Calculated properties

Task: estimate the HSE06 (relaxed in HSE06) result for oxygen vacancy in amorphous In–Ga–Zn–O (In:Ga:Zn = 4:1:1) (electron chemical potential at the CBM, 21 sampled sites that can bind excess electrons) (remark: a learned potential made the glass; not checked against measurements).
Answer: share of sites whose stable charge is +2 95 % and share of sites whose stable charge is 0 5 %

Task: estimate the r²SCAN result for an O vacancy holding two H in amorphous InGaZnO4 of low density (5.24 g/cm³) (8 sampled sites that can trap electrons, Fermi level at the conduction band minimum) (remark: a learned potential made the glass; not checked against measurements).
Answer: share of sites whose stable charge is +2 100 %

Task: estimate the HSE06 (relaxed in HSE06) result for the V_O-2H complex in a-InGaZnO with In:Ga:Zn = 4:2:3 (electron chemical potential at the CBM, 6 sampled sites that can bind excess electrons) (remark: a learned potential made the glass; not checked against measurements).
Answer: share of sites whose stable charge is +2 100 %

Task: estimate the r²SCAN result for V_O defect in amorphous In-Ga oxide, In/Ga = 1/2 (electron chemical potential at the CBM, 32 sampled sites that can bind excess electrons) (remark: a learned potential made the glass; not checked against measurements).
Answer: share of sites whose stable charge is +2 66 % and share of sites whose stable charge is 0 34 %

Task: estimate the HSE06 (relaxed in HSE06) result for oxygen vacancy in amorphous In–Ga–Zn–O (In:Ga:Zn = 5:1:3) (electron chemical potential at the CBM, 18 sampled sites that can bind excess electrons) (remark: a learned potential made the glass; not checked against measurements).
Answer: share of sites whose stable charge is +2 94 % and share of sites whose stable charge is 0 6 %